| Formula | Symmetry | System | measured | Theory | Remark | Theoretical band gap E_g [eV] |
|---|---|---|---|---|---|---|
| BaCaLa | P4/nmm | (100) surface, 3.9 Å film | - | r²SCAN+SOC | - | 0.00 |
| Ca2Nb4IrPt3 | Amm2 | - | - | HSE | doubtful: it relaxed to a cell whose proportions differ from the given one's by over 8% | 0.00 |
| (110) tetragonal Al₂GeSe surface | I4̄2d | 8.1 Å thick | - | HSE | - | 1.40 |
| monoclinic In₃SbS₆ | P2₁/m | - | - | HSE | - | 2.30 |
| CV2 | P-3m1 | - | VC0.5 (alloy, orthorhombic, Pbcn): band gap 0 eV (a metal, no gap) | PBEsol+DMFT | - | 0.00 |
| CdGa2HfO6 | P-3m1 | (10-10) surface, 5.9 Å film | - | HSEsol | - | 3.06 |
| (010) orthorhombic Sn₂Ti surface | Fddd | 9.7 Å thick | - | HSEsol | - | 0.00 |
| ScCuO2 | - | (11-20) film, about 10 Å thick, with Al for the outermost Sc | - | HSE | - | 3.61 |
| (010) orthorhombic Nb₂Ta surface | Cmmm | 13.9 Å thick | - | GGA-PBEsol | - | 0.00 |
| (112̄0) rhombohedral Ca₂AsI surface | R3̄m | 4.3 Å thick | - | HISS+SOC | - | 2.20 |
| Ti2TaMoS8 | Imm2 | - | - | PBEsol+DMFT | - | 0.00 |
| (100) tetragonal PtVNb₆ surface | I4/mmm | 11.4 Å thick | - | r²SCAN | - | 0.00 |
| (100) tetragonal AgZrHf surface | P4/nmm | 4.6 Å thick | - | HSE | - | 0.00 |
| tetragonal InPd₂Zr₃ | P4/mmm | - | - | PBEsol+DMFT | - | 0.00 |
| (001) tetragonal NiIrMo₂Ge₂ surface | P4̄m2 | 12.6 Å thick | - | r²SCAN+rVV10 | - | 0.00 |
| Ca2CdSbBi | Cmc21 | - | - | r²SCAN | - | 0.49 |
| Al2O3 | P21/c | (010) surface, 18.0 Å film | bulk Al2O3 (α, R-3c): band gap 8.7 eV (single crystal) | HSE12s | - | 5.18 |
| orthorhombic SnHgCu₂Te₄ | Fmm2 | - | - | DFT-LDA | - | 0.00 |
| (001) cubic holmium dodecaboride surface | Fm3̄m | 3.7 Å thick | bulk HoB12 (Fm-3m): band gap 0 eV (metallic, no gap) | PBEsol+U | doubtful: the cell isn't fully relaxed | 0.00 |
| In₂Mg₂Ca₃ | - | thin (001)-oriented layer, thickness ≈ 10 Å, indices referred to the ordered cell, Sr substituted for the outermost Ca | - | GGA-PBEsol | - | 0.00 |
| Ti₅Sb₃ | - | thin (101)-oriented layer, about 7 Å thick, with hafnium in place of the outermost titanium | - | DFT-LDA | - | 0.00 |
| (010) monoclinic FeAsSe surface | P2₁/c | 14.5 Å thick | bulk FeAsSe (arsenopyrite type, P21/c): band gap 0.6 eV (ceramic, thermal gap, from data at 600-900 K, resistivity versus temperature) | HISS | - | 0.31 |
| tetragonal Cu₈Fe | I4/mmm | - | - | optB88-vdW | not the ground state | 0.00 |
| Ta2Pt2SiGe | Pm | - | - | optB86b-vdW | - | 0.00 |
| monoclinic Ga₄Al₂Te₃S₃ | Cm | - | - | DFT-LDA | - | 1.25 |
| SrWO4 | P2/c | (010) surface, 17.3 Å film | - | HISS | - | 5.75 |
| (010) orthorhombic PtCoLa₂Ge₄ surface | Amm2 | 4.3 Å thick | - | PBEsol+DMFT | - | 0.00 |
| monoclinic Co₂CuFeLa₄Ge₈ | Cm | - | - | DFT-LDA | - | 0.00 |
| (101) tetragonal Zn₄Cu₄Ca surface | I4/m | 3.8 Å thick | - | r²SCAN+D3(BJ) | - | 0.00 |
| trigonal Sn₃Cr₆NbGe₃ | P3m1 | - | - | SCAN | - | 0.00 |
| (101̄0) hexagonal PdZr₆Te₂ surface | P6̄2m | 6.7 Å thick | - | HISS | - | 0.00 |
| (100) arsenopyrite-type rhodium diphosphide surface | P2₁/c | 5.3 Å thick | bulk RhP2 (P21/c): optical gap 1.0 eV (powder, 298 K, approximate, diffuse reflectance) | rSCAN | - | 0.00 |